First-principles data

HSE06@PBE gives the (110) surface of BaSrF2Cl2 (space group Imma) (6.5 Å film) an EA of 1.25 eV.
DFT (PBEsol) predicts that the (110) surface of zinc-blende SnC (space group F-43m) (3.6 Å film, hydrogen-capped) has an EA of 2.05 eV.
DFT (PBE) gives the (11-20) 3R-CuInO2 surface (slab thickness = 5.0 Å) an EA of 4.37 eV.
DFT (LDA) gives the (010) monoclinic ZrO2 surface (slab thickness = 10.4 Å) an EA of 1.77 eV. In the lab, ZrO2 (phase not stated) shows an electron affinity of 2.5 eV.